RPBE on r²SCAN geometries run on an extra Zn atom in amorphous W64B20N16, relaxed from the largest voids, mean over sites (remark: not checked against measurements; a learned potential made the glass) finished: solution energy (against bulk Zn) = 1.22 eV
HSE06 on r²SCAN geometries run on an extra Co atom in amorphous Ge2As3Se5, charge +2, Fermi level at mid-gap, mean over cells' lowest sites (remark: not checked against measurements; a learned potential made the glass; the guest binds to a flaw of the glass in some cells) finished: solution energy (against a free Co atom) = -2.77 eV
RPBE on r²SCAN geometries run on RhSi (Pnma), interstitial Mg (remark: not checked against measurements; it pushes an atom of Si off its site) finished: solution energy (against bulk Mg) = 2.72 eV
r2SCAN meta-GGA run on interstitially incorporated Ni in amorphous SnO2, charge +3, Fermi level at the gap centre, ⟨lowest-energy site⟩ averaged over the simulation cells (remark: not checked against measurements; a learned potential made the glass) finished: solution energy (against bulk Ni) = -3.06 eV, solution energy (against a free Ni atom) = -7.65 eV
PBEsol on r²SCAN geometries run on TiTaN2 (I4_1/amd), Mg at the Ta position, chemically ordered alloy (remark: not checked against measurements) finished: solution energy (against bulk Mg and bulk Ta) = -0.30 eV
r²SCAN+rVV10 on r²SCAN geometries run on interstitially incorporated La in amorphous SnO2, charge +3, Fermi level at the gap centre, ⟨lowest-energy site⟩ averaged over the simulation cells (remark: not checked against measurements; a learned potential made the glass) finished: solution energy (against bulk La) = -10.15 eV, solution energy (against a free La atom) = -14.36 eV
rev-vdW-DF2 on r²SCAN+rVV10 geometries run on a-Al2SiO5, one Kr atom, lowest-energy interstitial site of one cell, centre 2.55 Å from the nearest pristine host atom, shortest contact with the host Kr···O 2.78 Å (remark: not checked against measurements; a learned potential made the glass) finished: solution energy (from the free gas, negative if bound) = 0.48 eV
PBEsol on rescaled r²SCAN geometries run on NiSi (Pnma), interstitial Br, most stable site, Br takes a site of Si and pushes that atom out, Br next to 6 Ni and 3 Si, one Si atom moved from its own site to a site of Ni, host Ni displaced off the lattice sites, Br taken from HBr with release of H2 (remark: not checked against measurements; the small cell strains the interstitial, raising its energy) finished: solution energy (without zero-point energy) = 5.67 eV, solution energy (with zero-point energy from r2SCAN) = 5.67 eV
r2SCAN meta-GGA run on Ni2Al3 (P-3m1), interstitial F, most stable site, F next to 2 Al, host Ni displaced off the lattice sites, F taken from HF with release of H2 (remark: not checked against measurements) finished: solution energy (without zero-point energy) = 0.23 eV, solution energy (with zero-point energy) = 0.17 eV
PBEsol on r²SCAN geometries run on interstitially incorporated B in amorphous TaC, largest-void insertion with ionic relaxation, mean of the per-site values (remark: not checked against measurements; a learned potential made the glass; the glass settled further at some sites) finished: solution energy (against bulk B) = -0.01 eV
r²SCAN+rVV10 on rescaled r²SCAN geometries run on Ta2N (P-31m), Ar trapped at a vacancy of Ta, Ar next to 4 N and 5 Ta, including the vacancy's formation, Ar taken from Ar gas, removed Ta referred to the pure element (remark: not checked against measurements) finished: solution energy (without zero-point energy) = 7.82 eV, solution energy (with zero-point energy from r2SCAN) = 7.87 eV
r2SCAN meta-GGA run on VSi2 (P6222), S trapped at a vacancy of V, S next to 6 Si and 1 V, including the vacancy's formation, S taken from H2S with release of H2, removed V referred to the pure element (remark: not checked against measurements) finished: solution energy (without zero-point energy) = 5.29 eV, solution energy (with zero-point energy) = 5.21 eV
HSE06 on r²SCAN geometries run on interstitially incorporated Co in amorphous AlN, charge -1, Fermi level at the gap centre, ⟨lowest-energy site⟩ averaged over the simulation cells (remark: not checked against measurements; a learned potential made the glass) finished: solution energy (against a free Co atom) = -0.86 eV
PBEsol on r²SCAN geometries run on ZrB2 (P6/mmm), Ge on B's site (remark: not checked against measurements; may not be converged with the cell's size) finished: solution energy (against bulk Ge and bulk B) = 3.10 eV
PBEsol on r²SCAN geometries run on RhAl (Pm-3m), Re at the Rh position (remark: not checked against measurements) finished: solution energy (against bulk Re and bulk Rh) = 1.81 eV
r²SCAN on r²SCAN+rVV10 geometries run on a-ZrO2, one triplet O2 molecule, deepest energy well in a single cell, centered 2.18 Å from the closest atom of the undisturbed matrix, with a closest O–O contact of 2.39 Å (remark: not checked against measurements; a learned potential made the glass; the search can miss sites where the gas takes an electron or reacts) finished: solution energy (from the free gas, negative if bound) = 1.03 eV
PBEsol on r²SCAN geometries run on interstitially incorporated V in amorphous Ni60Nb40, largest-void insertion with ionic relaxation, mean of the per-site values (remark: not checked against measurements; a learned potential made the glass) finished: solution energy (against bulk V) = 0.64 eV, solution energy at the easiest hop's saddle (against bulk V) = 1.88 eV
DD-PBE0 on r²SCAN geometries run on an extra W atom in organosilicate glass (SiCOH) with CH2 as a quarter of its bridges, charge +3, Fermi level at mid-gap, mean over cells' lowest sites (remark: not checked against measurements; the glass is a bond-switching model) finished: solution energy (against a free W atom) = 2.41 eV
optB86b-vdW on r²SCAN geometries run on AuAl2 (Fm-3m), Bi at the Al position (remark: not checked against measurements) finished: solution energy (against bulk Bi and bulk Al) = 1.95 eV
RPBE on r²SCAN geometries run on Ta5N6 (P6_3/mcm), Rh at the N position (remark: not checked against measurements) finished: solution energy (against bulk Rh and N2) = 3.07 eV
PBEsol on r²SCAN geometries run on interstitially incorporated Mo in amorphous Sc2O3, charge +1, Fermi level at the gap centre, ⟨lowest-energy site⟩ averaged over the simulation cells (remark: not checked against measurements; a learned potential made the glass; charge or spin leaves the guest in some cells) finished: solution energy (against bulk Mo) = 2.46 eV, solution energy (against a free Mo atom) = -4.66 eV
PBEsol on r²SCAN geometries run on RuTi (Pm-3m), Sc at the Ru position, Δμ_i ≤ 0 and vacancy E_f ≥ 0 as the only bounds on the rich limits, no limits from other compounds (remark: not checked against measurements; may not be converged with the cell's size) finished: solution energy (Ru-rich, Sc from bulk Sc) = 2.52 eV, solution energy (Ti-rich, Sc from bulk Sc) = 1.01 eV
r²SCAN+rVV10 on rescaled r²SCAN geometries run on V2AlC (P63/mmc), interstitial O, most stable site, O next to 3 Al and 2 V, O taken from O2 gas (remark: not checked against measurements) finished: solution energy (without zero-point energy) = -3.45 eV, solution energy (with zero-point energy from r2SCAN) = -3.41 eV
PBEsol on rescaled r²SCAN geometries run on Ti2CN (I4_1/amd), B bound to the N vacancy, B coordinated by 6 Ti, one C_N antisite, vacancy formation included, B referenced to α-rhombohedral B, removed N referenced to elemental N (remark: not checked against measurements) finished: solution energy (without zero-point energy) = 2.99 eV
r²SCAN+rVV10 on r²SCAN geometries run on single Rh interstitial in bond-switching amorphous SiO2 of ordinary density, charge +3, Fermi level at the gap centre, ⟨lowest-energy site⟩ averaged over the simulation cells (remark: not checked against measurements; the glass is a bond-switching model) finished: solution energy (against bulk Rh) = 10.68 eV, solution energy (against a free Rh atom) = 4.89 eV
r²SCAN+rVV10 on rescaled r²SCAN geometries run on PtAl2 (Fm-3m), interstitial O atom, minimum-energy position, for H2O decomposing to dissolved O and free H2 (remark: not checked against measurements; the lowest interstitial has a host atom off its site, which may take a high barrier to reach; in the undisturbed crystal it would dissolve less, bind to vacancies more strongly and perhaps move faster) finished: solution energy (without zero-point energy) = 0.04 eV, solution energy (with zero-point energy from r2SCAN) = -0.20 eV
HSE06 on r²SCAN geometries run on interstitially incorporated W in amorphous Zr2Al2O7, charge +3, Fermi level at the gap centre, ⟨lowest-energy site⟩ averaged over the simulation cells (remark: not checked against measurements; a learned potential made the glass) finished: solution energy (against a free W atom) = -6.01 eV
PBEsol on r²SCAN geometries run on Pd2Si (P-62m), Be at the Si position, lowest-energy inequivalent site (remark: not checked against measurements) finished: solution energy (against bulk Be and bulk Si) = 0.95 eV
r2SCAN meta-GGA run on IrO2 (P42/mnm), Os on Ir's site (remark: not checked against measurements) finished: solution energy (against bulk Os and bulk Ir) = -0.54 eV
r²SCAN+rVV10 on rescaled r²SCAN geometries run on TiSi2 (Cmcm), interstitial P atom, minimum-energy position, for PH3 decomposing to dissolved P and free H2 (remark: not checked against measurements; the lowest interstitial has a host atom off its site, which may take a high barrier to reach; in the undisturbed crystal it would dissolve less, bind to vacancies more strongly and perhaps move faster) finished: solution energy (without zero-point energy) = 4.33 eV, solution energy (with zero-point energy from r2SCAN) = 4.14 eV
PBEsol on r²SCAN geometries run on IrSi (Pnma), Y at the Ir position (remark: not checked against measurements) finished: solution energy (against bulk Y and bulk Ir) = 1.17 eV
HSE06 on r²SCAN geometries run on interstitially incorporated Ir in amorphous La2O3, charge +3, Fermi level at the gap centre, ⟨lowest-energy site⟩ averaged over the simulation cells (remark: not checked against measurements; a learned potential made the glass; the glass settled further in some cells) finished: solution energy (against a free Ir atom) = -4.89 eV